{"compound": "monoclinic HfO2", "space_group": "P21/c", "system": "C on O's site next to C on O's site, charge -1, spin 1/2, on the O site with 4 Hf at a mean 2.20 Å and the O site with 3 Hf at a mean 2.08 Å, about C1 symmetry, nucleus: Hf with 6 O at 2.07 to 2.27 Å and 1 C at 2.35 Å, 3.7 Å from the atom with the most spin", "method": "r²SCAN on HSE06 geometries", "remark": "hardly checked against measurements for such a metal; the orbital term is left out, and may be large; the isotropic part lacks core polarization", "isotropic component of the ¹⁷⁷Hf hyperfine tensor [MHz]": 17.6, "¹⁷⁷Hf anisotropic hyperfine parameter b (A∥ = a + 2b) [MHz]": 4.06}
{"compound": "Mo (110), bare", "system": "reaction [C5H7O2]* + Mo(C6H6)2 → [C5H7O2]Mo(C6H6)* + C6H6 at a full inhibitor layer of acetylacetone (enol) (bound by Hacac → C5H7O2* + ½ H2; 3.3 per nm²), less one molecule per cell,, 1.54 nm² surface unit cell", "method": "optB88-vdW//r²SCAN+rVV10", "remark": "not checked against measurements; a structure isn't fully relaxed; other bonds change too", "ΔEr for non-interacting reactants going to non-interacting products [eV]": -1.79}
{"compound": "C", "space_group": "Fd-3m", "system": "vacancy of C next to a vacancy of C, charge +1, spin 1/2, about Cs symmetry, nucleus: C with 4 C at 1.54 to 1.56 Å, 2.43 Å from the atom with the most spin, mean of 2 alike, the higher in isotropic coupling's size of 2 such", "method": "DFT-HSE06", "remark": "may be spin-contaminated", "¹³C hyperfine A-tensor eigenvalue closest to zero [MHz]": 19.0, "¹³C hyperfine tensor eigenvalue with the second-largest absolute value [MHz]": 19.3, "¹³C hyperfine tensor eigenvalue with the largest absolute value [MHz]": 28.6, "part of the ¹³C hyperfine constant a_iso due to core-electron spin polarization [MHz]": -2.90}
{"compound": "bare (0001)-oriented ruthenium surface", "system": "C atom (bonded to 3 H and Al, and to Ru of the surface; C-Al 2.11 Å, C-surface Ru 2.34 Å) of intact adsorbed AlMe3, adsorbed at a surface density of 0.99 × 10¹⁴ per cm²", "method": "r²SCAN ΔSCF on r²SCAN+rVV10 geometries", "remark": "its lab check passed, but had no case like this; at best metastable, as a reacted form is lower", "C 1s core-level binding energy (CLBE, Fermi-level reference, aligned to one measured peak) [eV]": 283.98}
{"compound": "a-InGaZnO₄ obtained at a quenching rate of 3 K ps⁻¹", "system": "In atom (neighbours O at 2.10, 2.17, 2.20, 2.20 and 2.48 Å; nearest metal Ga at 2.93 Å; 1.89 Å from the defect) at an O vacancy (charge +1; the missing O was bonded to 2 In and 1 Ga; nearest metals Ga at 1.7 Å, In at 1.9 Å, In at 2.4 Å, Zn at 3.2 Å and Zn at 3.3 Å)", "method": "DFT-r2SCAN", "remark": "a learned potential made the glass; this form is never the stable one in HSE06", "atomic s spin population ρs in the PAW sphere [electrons]": 0.035, "p spin population ρp inside the atom's PAW sphere [electrons]": 0.045, "on-site d spin population (PAW sphere) [electrons]": 0.016}
{"compound": "a-InGaZnO (In:Ga:Zn = 10:1:1)", "system": "O atom (bonded to 2 In, 1 Ga and 1 Zn at 1.86 to 2.57 Å), pristine structure from quench run 1", "method": "HSE06 on r²SCAN geometries", "remark": "such values missed their lab check; a learned potential made the glass", "¹⁷O QCC (C_Q) [MHz]": 2.41}
{"compound": "gaseous In(OiPr)3", "system": "name: triisopropoxoindium", "method": "ωB97X-D3(BJ)", "center-to-ligand In-O separation [angstrom]": 1.976, "O–In–O angle [degrees]": 120}
{"compound": "the gas-phase addition OsO4 + NH3 → OsO2(NH2O)(OH)", "method": "ωB97X-D3(BJ)", "activation entropy at 298 K and 1 bar relative to the separated reactants on the singlet surface [J/(mol K)]": -137.3, "zero-point energy correction to the activation enthalpy from separated reactants (singlet pathway) [kJ mol⁻¹]": 3.0}
{"compound": "gaseous WF3Cl3⁺", "system": "doublet, cation of: trichlorotrifluorotungsten", "method": "ωB97X-D3(BJ)", "shortest W–F bond length (central atom to ligand) [angstrom]": 1.802, "longest W–F distance from the central atom to a ligand [angstrom]": 1.815, "shortest W–Cl bond length (central atom to ligand) [angstrom]": 2.175, "longest W–Cl distance from the central atom to a ligand [angstrom]": 2.418, "narrowest Cl–W–Cl angle [degrees]": 65, "max. bond angle Cl-W-Cl [degrees]": 161}
{"compound": "gaseous SiMe(OH)2⁻", "system": "singlet, anion of: dihydroxo(methyl)silicon", "method": "ωB97X-D3(BJ)", "Si partial atomic charge (Hirshfeld) [e]": -0.15, "total Hirshfeld charge of the methyl group [e]": -0.27, "Hirshfeld charge on each OH ligand [e]": -0.29}
{"compound": "InP", "space_group": "F4̄3m", "system": "Si substituting for In at the P core of a 90° Shockley partial, Burgers vector 1/6⟨112⟩, line along ⟨110⟩, glide plane (111), core structure: glide set, with the double-period reconstruction, one defect per 16.7 Å of line", "method": "DFT-r2SCAN", "shortest interatomic distance from Si in the bulk crystal (charge state +1) [angstrom]": 2.31, "Löwdin charge of Si in the bulk, charge state +1 [e]": 0.48}
{"compound": "Al₃Sc (L12, Cu3Au structure type), Σ5 (210)[001] symmetric tilt GB, P on Sc site", "system": "replacing Sc at the most compressed boundary site, coverage of one solute atom per 1.12 nm²", "method": "DFT-r2SCAN", "remark": "not checked against measurements; the solute relaxes over 1 Å off that site", "segregation energy relative to a substitutional site in bulk Al₃Sc (negative = favorable segregation) [eV]": -1.46}
{"compound": "SiO₂(101) surface in the α-cristobalite phase with a silanol number of 4.9 OH/nm² (single silanols)", "system": "etch step (*O)2(*S)SiF + HF(g) → (*O)2SiF2 + *SH (HF breaking the Si-S back bond; S in place of one of the site's O neighbours), 1.63 nm² supercell", "method": "r²SCAN+rVV10", "r(Si–F) (newly formed bond, product) [angstrom]": 1.57, "r(S–H) (newly formed bond, product) [angstrom]": 1.34}
{"compound": "gas-phase dissociative electron attachment e⁻ + SiH3(NHMe) → SiH3 + NHMe⁻", "method": "CCSD(T)//ωB97X-D3(BJ)", "remark": "not checked against measurements", "thermochemical threshold at 0 K [eV]": 3.64}
{"compound": "anatase cell of 8 TiO₂ units with 1 Nd and 1 Ta occupying Ti positions", "system": "lowest-energy configuration found, zero stress, space group P1", "method": "HSE06 on r²SCAN+rVV10 geometries", "remark": "not checked against measurements; 4f levels left out", "calculated band gap [eV]": 3.77}
{"compound": "gas-phase HCl activation by Co(CO)₃ through oxidative addition to yield CoHCl(CO)₃", "method": "ωB97M-V//ωB97X-D3(BJ)", "remark": "this method missed its lab check on transition metals' reaction enthalpies; the path may end in a higher isomer of the product", "enthalpy of reaction at 298 K [kJ mol⁻¹]": -70.7, "ΔrG(100 °C, 1 bar) [kJ mol⁻¹]": -22.3, "ΔrG(200 °C, 1 bar) [kJ mol⁻¹]": -8.9, "ΔrG(300 °C, 1 bar) [kJ mol⁻¹]": 4.5, "ΔrG(400 °C, 1 bar) [kJ mol⁻¹]": 17.8}